When Ti substituting for Fe in ε-FeSi in P213 (25% Ti) is calculated with r2SCAN, the theoretical gap between filled and empty levels is 0.000 eV.